Calculated properties

Formula  Symmetry  System  Theory  Remark  Result  experimental value
monoclinic Ca3Si8P14  P21/c, #14  sulfur incorporated on the phosphorus sublattice, 4e (0.41, 0.1, 0.29)  r²SCAN with HSE06 band edges  further charges may be stable  photoluminescence linewidth at 300 K for recombination of a valence-band hole with the defect in charge state -1 0.37 eV  -
orthorhombic Al3RhYLa2Si2(031) surface  Amm2, #38  Al termination above LaY  r²SCAN  -  work function φ 2.50 eV  -
tetragonal neodymium nickel arsenide (NdNi2As2)  I4/mmm, #139  (001) slab, half a plane of Nd termination above As  r²SCAN  -  γ_surf 1.07 J/m²  -
orthorhombic Ca3SiO  Pnma, #62  fluorine incorporated on the oxygen sublattice  HSE  further charges may be stable  (0/+1) level relative to the valence band maximum 0.61 eV; (0/+1) level's depth below the conduction band minimum 0.00 eV  -
monoclinic Mo4Nd2TlLiO16  C2/c, #15  antisite lithium on the thallium sublattice, Δμ at the growth limit of lowest defect ΔH_f  r²SCAN with HSE06 band edges  further charges may be stable  defect formation energy with E_F halfway between the VBM and CBM 0.57 eV  -
SrMg3SiN4  I41/a  Sr vacancy  DD-RSH-CAM  -  (-2/-1) level relative to the valence band maximum 1.16 eV; (-2/-1) level's depth below the conduction band minimum 3.25 eV  -
monoclinic Gd4B3C4(001) surface  P2/m, #10  Gd termination above C  r²SCAN  -  work function φ 2.89 eV  -
Ag2HgGeTe2Se2  C2  (110) surface, ending in half a plane of Hg over Te, from the bulk band edges  HSE  -  conduction band minimum below the vacuum level 4.83 eV  -
Ag2MgSnS4  P-42m  Sr on Ag's site  HSE  further charges may be stable  (0/+1) level relative to the valence band maximum 1.55 eV; (0/+1) level's depth below the conduction band minimum 0.04 eV  -
cubic calcium titanium oxide  Pm-3m, #221  -  r²SCAN  -  E_hull 66 meV/atom; E_coh 6.44 eV/atom; calculated density 3.95 g cm⁻³  CaTiO3 (perovskite, Pnma): density = 4 g/cm³ (approximate)
orthorhombic Sc5As2Se(010) surface  Pnma, #62  As termination above Sc  r²SCAN  -  displacement of surface arsenic atoms away from the middle of the slab -0.16 Å  -
monoclinic barium titanium oxide (Ba3Ti4O9)  C2, #5  (100) slab, O termination above Ba, from the bulk band edges  r²SCAN+U  The ionisation energy lies outside the usual range, so it may be wrong  E_vac − E_VBM 1.78 eV  -